Computed values

Mn3Pd2Pt [P4/mmm]
functional: PET-OMat-S (machine-learned potential)
remark: not the ground state
B0: 120 GPa

GeNi5Pb [P4/mmm]
functional: HSE06
B0: 164 GPa

LuMgNi2P2 [P-3m1], in the MgLaNi2P2 lattice
functional: SevenNet-l3i5 (machine-learned potential)
B0: 72 GPa

AgIn2Zn [R-3m]
functional: GGA-PBEsol
B0: 64 GPa

As3PRu2 [Pm]
functional: GGA-PBEsol
B0: 178 GPa

Al3As6Ga4P [R3m]
functional: SevenNet-0 (machine-learned potential)
B0: 66 GPa

FeRu5Sn6 [C2/m]
functional: SevenNet-l3i5 (machine-learned potential)
B0: 131 GPa

Ag4O5W [I4/m]
functional: PET-OMAD-S (machine-learned potential)
B0: 80 GPa

Ge2Os2Y [I4/mmm]
functional: r²SCAN
B0: 162 GPa

Ag4Au5Pd [Cmmm]
functional: r²SCAN
B0: 135 GPa

Hg5S3Se3Zn [P3m1]
functional: PET-OMat-S (machine-learned potential)
B0: 47 GPa

Br6Cs2GaNa [Fm-3m]
functional: GGA-PBEsol
B0: 19 GPa

Ni2O6TaV [R3]
functional: SevenNet-l3i5 (machine-learned potential)
B0: 181 GPa

La3OZn [Pm-3m]
functional: MACE-MPA-0 (machine-learned potential)
B0: 64 GPa

Ir8Co [I4/mmm]
functional: GGA-PBEsol
B0: 375 GPa

C16H22Br6F2N2Si [P-1]
functional: rVV10
B0: 14 GPa

Pb7Se8Sn [Fm-3m], in the Pb7SnS8 lattice
functional: r²SCAN
B0: 78 GPa

Nb3Co3GeSi2 [P-6]
functional: PET-OMat-S (machine-learned potential)
B0: 194 GPa

P4Pb3 [P-43m]
functional: GGA-PBEsol
B0: 22 GPa

GaMg3Rh4 [P4/mmm]
functional: HSE06
B0: 144 GPa

Cu2CoAl4 [P4/mmm]
functional: HSE06
B0: 128 GPa

CrRaS2 [P4/nmm]
functional: r²SCAN
B0: 55 GPa

BiGeLaN2O2 [P3m1]
functional: MACE-MPA-0 (machine-learned potential)
B0: 96 GPa

Ni4RuTa [F-43m]
functional: r²SCAN
B0: 253 GPa